First-principles data

According to MACE-MPA-0 (machine-learned potential), Ni4Pt4Co (space group I4/mmm, No. 139) has a formation energy per atom of -0.04 eV per atom.

At the HSE level, Bi5Sb7 (space group Cm) shows a computed ε(lowest unoccupied) − ε(highest occupied) of 0.042 eV.

At the GGA-PBEsol level, InCu4Pd7 (space group P-1, No. 2) shows an average DOS within approximately ±0.4 eV of the Fermi level of 0.634 states/eV per atom, a modulus of rigidity (Hill average) of 52.85 GPa, a Young's modulus (Voigt–Reuss–Hill average) of 144.3 GPa, a Poisson's ratio (Voigt–Reuss–Hill average) of 0.365, a longitudinal sound speed in the polycrystalline material of 4.755 km/s and a transverse sound velocity vt of the polycrystalline aggregate of 2.190 km/s.

According to HSE, the point defect As_Sn in Sn2Ni2ScLa (space group P-3m1, No. 164) (x_As = 25%) has an average DOS within approximately ±0.4 eV of the Fermi level of 0.379 states/eV per atom.

At the GGA-PBEsol level, RhRuZr2 (space group Amm2, No. 38) shows a formation energy per atom of -0.67 eV per atom.

According to HSE06+D3(BJ), a 2D slab of NbZrSe4 (space group P2/m, No. 10) (2L) has a computed band-gap energy of 0.00 eV.

At the CAM-B3LYP level, BaV2O6 (space group C2/m) shows a computed maximum bandgap in the neighbourhood of the Fermi energy of 7.686 eV and a computed ε(lowest unoccupied) − ε(highest occupied) of 7.686 eV.

According to GGA-PBEsol, the neutral point defect Mn_Fe in GaFeMn2 (space group P4/mmm, No. 123) (32-atom supercell) has an average nearest-neighbor outward relaxation at the defect site of -0.002 Å and a max. displacement of host atoms of 0.004 Å.

According to BEEF-vdW, a neutral Sn vacancy in HfSnO4 (space group I-4m2) (30-atom cell, from the pure elements) has an energy of formation of 11.05 eV.

At the HSE level, LiUFe4P4 (space group Cmmm) shows a computed band-gap energy of 0.00 eV.

According to r²SCAN, the point defect Co_Ni in NiMgSi (space group Pnma, No. 62) (substitution level 1/8) has an average DOS within approximately ±0.4 eV of the Fermi level of 0.347 states/eV per atom.

According to HSE, Mg3Si2 (space group P4/mbm, No. 127) has an average DOS within approximately ±0.4 eV of the Fermi level of 0.246 states/eV per atom.